First-principles data

DFT-LDA gives KNaLiAu3P2 (R3m) (remark: doubtful: it includes the strain energy of another functional's geometry) a formation energy of -0.4 eV per atom.
HSE06 hybrid DFT gives MgCdZn$_{2}$Te$_{4}$ (Amm2, #38) a formation energy of -0.7 eV per atom.
PET-OMat-S (machine-learned potential) predicts that Mg5ZnS2Te4 (Cm) has a formation energy of -0.9 eV per atom.
PET-OMat-S (machine-learned potential) predicts that NbRuCo4 (F-43m) has a formation energy of -0.1 eV per atom.
HSE06 hybrid DFT gives Ag$_{3}$Al$_{5}$ (Pmmm, #47) (remark: doubtful: it includes the strain energy of another functional's geometry) a formation energy of 0.0 eV per atom.
r2SCAN meta-GGA gives Hf$_{4}$InSn (Cmmm, #65) a formation energy of -0.3 eV per atom.
r2SCAN meta-GGA predicts that Ru$_{2}$As$_{3}$N (Pm, #6) has a formation energy of 0.0 eV per atom.
TM predicts that RuNi$_{3}$Al$_{4}$ (P4/mmm, #123) has a formation energy of -0.7 eV per atom.